DFT-r2SCAN predicts that an α-In2Se3-type monolayer of In2Se3 (at +1% biaxial strain, uniform polarization reversal at fixed lattice) (remark: not checked against measurements) has a switching barrier of 79.74 meV per 5-atom cell.